Within DFT (PBEsol), the cubic TiYF₆ (0 0 1) surface [#225] (8.2 Å thin film) is found to have a net magnetic moment μ of 0.12 Bohr magnetons per atom.

Within hybrid DFT (HSE06), HfV [Pm-3m] is found to have a net magnetic moment μ of 1.50 Bohr magnetons per atom.

Within hybrid DFT (HSE06), tetragonal FeMnCaSi₂ [#119] is found to have a net magnetic moment μ of 1.12 Bohr magnetons per atom.

A (101̄0)-oriented slab of CoKCl₃ (~12 Å thick, indexed on the ordered crystal's axes, outermost K replaced by Cs) was studied in HISS, where its net magnetic moment μ equals 0.60 Bohr magnetons per atom.

Within DFT (LDA), the ThCr2Si2-type Co₂LaP₂ (1 0 1) surface (10.6 Å thin film) is found to have a net magnetic moment μ of 0.00 Bohr magnetons per atom.

Within DFT (LDA), the monoclinic AlMnB (0 1 0) surface [#12] (4.4 Å thin film) is found to have a net magnetic moment μ of 0.66 Bohr magnetons per atom.

RuInO4 [P2/c] was studied in optB88-vdW (remark: not the ground state), where its net magnetic moment μ equals 0.25 Bohr magnetons per atom.

Within mBEEF, the monoclinic VMg₅O₆ (0 1 0) surface [#12] (9.0 Å thin film) (remark: doubtful) is found to have a net magnetic moment μ of 0.24 Bohr magnetons per atom.